First-principles data

We ran r2SCAN on Ca2Pd5Zn4 [Fmmm] and found that its field gradient Vzz (Ca) is -1.38 ×10²¹ V/m², its field gradient's asymmetry (Ca) is 0.46, its quadrupole coupling size (Ca) is 1.36 MHz, its highest NQR line (Ca) is 0.285 MHz, its field gradient Vzz (Zn) is -7.38 ×10²¹ V/m² and its field gradient's asymmetry (Zn) is 0.34.
When Fe3MnSi4 [R3] is calculated with r2SCAN, the field gradient Vzz (Mn) is -0.79 ×10²¹ V/m², the field gradient's asymmetry (Mn) is 0.00, the quadrupole coupling size (Mn) is 6.31 MHz, the highest NQR line (Mn) is 1.89 MHz, the field gradient Vzz (Fe) is -1.64 ×10²¹ V/m² and the field gradient's asymmetry (Fe) is 0.24.
We ran r2SCAN on BaPt5Sn3 [Cmcm] and found that its field gradient Vzz (Ba) is -2.23 ×10²¹ V/m², its field gradient's asymmetry (Ba) is 0.89, its quadrupole coupling size (Ba) is 12.7 MHz and its highest NQR line (Ba) is 7.15 MHz.
We ran r2SCAN on ScAgBaS3 [P2_1/m] and found that its field gradient Vzz (Ag) is 4.36 ×10²¹ V/m², its field gradient's asymmetry (Ag) is 0.11, its field gradient Vzz (Ba) is -3.88 ×10²¹ V/m², its field gradient's asymmetry (Ba) is 0.18, its quadrupole coupling size (Ba) is 22.1 MHz and its highest NQR line (Ba) is 11.1 MHz.
We ran r2SCAN on YKP4O12 [P2_1] and found that its field gradient Vzz (K) is 2.49 ×10²¹ V/m², its field gradient's asymmetry (K) is 0.75, its quadrupole coupling size (K) is 3.64 MHz, its highest NQR line (K) is 1.98 MHz, its field gradient Vzz (Y) is 2.13 ×10²¹ V/m² and its field gradient's asymmetry (Y) is 0.89.
When SnAg3 [Imm2] is calculated with r2SCAN, the field gradient Vzz (Sn) is 6.11 ×10²¹ V/m² and the field gradient's asymmetry (Sn) is 0.94.
We ran r2SCAN on GaRh4Sr2Sb3 [P-4m2] and found that its field gradient Vzz (Sr) is 1.40 ×10²¹ V/m², its field gradient's asymmetry (Sr) is 0.21, its quadrupole coupling size (Sr) is 10.4 MHz, its highest NQR line (Sr) is 1.72 MHz, its field gradient Vzz (Ga) is -2.34 ×10²¹ V/m² and its field gradient's asymmetry (Ga) is 0.00.
We ran r2SCAN on Ca2Pt4AuGa3 [P-4m2] and found that its field gradient Vzz (Ca) is 2.04 ×10²¹ V/m², its field gradient's asymmetry (Ca) is 0.12, its quadrupole coupling size (Ca) is 2.01 MHz and its highest NQR line (Ca) is 0.431 MHz.
We ran r²SCAN+U on SrCu2Te2O6Cl2 [P2_1] and found that its field gradient Vzz (Sr) is -6.95 ×10²¹ V/m², its field gradient's asymmetry (Sr) is 0.41, its quadrupole coupling size (Sr) is 51.3 MHz and its highest NQR line (Sr) is 8.43 MHz.
When Bi5GaAu4 [C2/m] is calculated with r²SCAN+rVV10, the field gradient Vzz (Ga) is 9.06 ×10²¹ V/m², the field gradient's asymmetry (Ga) is 0.33, the quadrupole coupling size (Ga) is 37.5 MHz and the highest NQR line (Ga) is 19.1 MHz.
When ordered ScSb0.2As0.8 [I4/m] is calculated with r2SCAN, the field gradient Vzz (Sb) is -3.88 ×10²¹ V/m², the field gradient's asymmetry (Sb) is 0.00, the quadrupole coupling size (Sb) is 51.0 MHz, the highest NQR line (Sb) is 15.3 MHz, the field gradient Vzz (As) is -1.69 ×10²¹ V/m² and the field gradient's asymmetry (As) is 0.32.
When Cs2Ag2MgBr6 [R-3m] is calculated with r²SCAN+rVV10, the field gradient Vzz (Mg) is -0.122 ×10²¹ V/m², the field gradient's asymmetry (Mg) is 0.00, the quadrupole coupling size (Mg) is 0.586 MHz, the highest NQR line (Mg) is 0.176 MHz, the field gradient Vzz (Br) is 21.3 ×10²¹ V/m² and the field gradient's asymmetry (Br) is 0.29.
We ran r²SCAN+U on CaTi2O9P2 [Pnma] and found that its field gradient Vzz (Ca) is 1.26 ×10²¹ V/m², its field gradient's asymmetry (Ca) is 0.49, its quadrupole coupling size (Ca) is 1.24 MHz and its highest NQR line (Ca) is 0.260 MHz.
When AgPd8Sb2 [Immm] is calculated with r2SCAN, the field gradient Vzz (Ag) is 0.88 ×10²¹ V/m², the field gradient's asymmetry (Ag) is 0.39, the field gradient Vzz (Sb) is 2.17 ×10²¹ V/m², the field gradient's asymmetry (Sb) is 0.79, the quadrupole coupling size (Sb) is 28.5 MHz and the highest NQR line (Sb) is 7.80 MHz.
When ZrC5H5Br3 [P-1] is calculated with r²SCAN+rVV10, the field gradient Vzz (Zr) is -2.03 ×10²¹ V/m², the field gradient's asymmetry (Zr) is 0.35, the quadrupole coupling size (Zr) is 8.65 MHz and the highest NQR line (Zr) is 2.54 MHz.
We ran r2SCAN on GaFe14Mn [Cmmm] and found that its field gradient Vzz (Mn) is 3.05 ×10²¹ V/m², its field gradient's asymmetry (Mn) is 0.40, its quadrupole coupling size (Mn) is 24.3 MHz, its highest NQR line (Mn) is 7.07 MHz, its field gradient Vzz (Ga) is 1.02 ×10²¹ V/m² and its field gradient's asymmetry (Ga) is 0.33.